Calculated properties

1. Heusler UNi2In, Zr substitutional on U, 1 in 8: DFT-r2SCAN D(E) averaged from about 0.4 eV below to about 0.4 eV above E_F 1.363 states/eV per atom
2. Hf6Ga2N (space group Fm-3m): DFT-PBEsol D(E) averaged from about 0.4 eV below to about 0.4 eV above E_F 0.752 states/eV per atom, polycrystalline shear modulus in the Voigt-Reuss-Hill approximation 44.64 GPa, aggregate Young's modulus Y (VRH) 121.3 GPa, C11 175.0 GPa, C12 126.6 GPa, C44 67.18 GPa
3. Y2ZnAl (space group No. 225): DFT-PBEsol D(E) averaged from about 0.4 eV below to about 0.4 eV above E_F 0.660 states/eV per atom
4. Ru2Al3 (space group No. 139), Cu substitutional on Al (next to 6 Al and 8 Ru), 1 in 15: mBEEF D(E) averaged from about 0.4 eV below to about 0.4 eV above E_F 0.320 states/eV per atom
5. tungsten (space group No. 223), Ti at a substitutional site (14-fold site), 12.5% Ti: rSCAN D(E) averaged from about 0.4 eV below to about 0.4 eV above E_F 0.634 states/eV per atom
6. Hf4AlC3 (space group No. 194), N substitutional on C (site 1 of 2), 16.7% N: SCAN D(E) averaged from about 0.4 eV below to about 0.4 eV above E_F 0.269 states/eV per atom
7. Y3Zn (space group No. 123): DFT-HSE06 D(E) averaged from about 0.4 eV below to about 0.4 eV above E_F 0.982 states/eV per atom
8. Zr4AuIn3 (space group No. 123), Na substitutional on Zr (next to 8 In and 4 Zr), 1 in 16: DFT-HSE06 D(E) averaged from about 0.4 eV below to about 0.4 eV above E_F 0.500 states/eV per atom